Calculations on LaPd2Si (R-3m) (on the lattice of LaPd2Ga) with r²SCAN (remark: without LO-TO splitting) yield a highest zone-center phonon frequency of 248 cm-1.
Calculations on Al2S3 (C2/m) with HSE yield a density of 2.783 g/cm³, a mean distance to the nearest neighbour of 2.355 Å, a lattice constant a of 6.017 Å, a lattice constant b of 10.41 Å, a lattice constant c of 6.091 Å and a β of the conventional cell of 110.0 °. Measurements on Al2S3 (wurtzite) find a density of 2550 kg/m³.
Calculations on PtAu₃ (C2/m, no. 12) with SevenNet-l3i5 (machine-learned potential) yield a volume of 17 Å³/atom.
With HSE, we obtain for Au2CdPbS2Se2 (Fmm2) a volume of 27 Å³/atom.
With MN15-L, we obtain for SrSc2O4 (Ama2) (+1% biaxial strain in the (010) plane, other dimensions held) a calculated band gap of 3.2 eV.
With GGA-PBEsol, we obtain for CdIn2Se2Te2 (C2) a formation energy of -0.4 eV/atom.
With DFT-LDA, we obtain for Ti2Se3 (R-3c) (+1% biaxial strain in the (0001) plane) a lowest optical phonon at the zone centre (negative if imaginary) of 90.84 cm⁻¹.
With HSE, we obtain for NbSi (Fm3̄m, no. 225) a calculated band gap of 0.0 eV.